Computed values

Calculations on Si in place of Hf paired with a vacancy of O at the 180° domain wall on (100) in polar orthorhombic (Pca21) Hf0.5Zr0.5O2 (with the tetragonal pattern reversed and the polar layers in register, cations ordered in planes that alternate along c, charge 0, defect at (0, 0, 0) and (0.25, -0.25, 0.25) of the non-polar parent's cell, 3-fold O site, one defect per 51 Å² of wall) with r²SCAN+rVV10 yield a minimum Si bond length at the lowest-energy domain-wall site of 1.68 Å, a Bader charge of Si at its most stable site at the domain wall of 1.98 e, a distance from Si to its nearest bonded neighbor in the preferred domain of 1.66 Å and a QTAIM (Bader) net charge of Si in its favored domain of 3.30 e.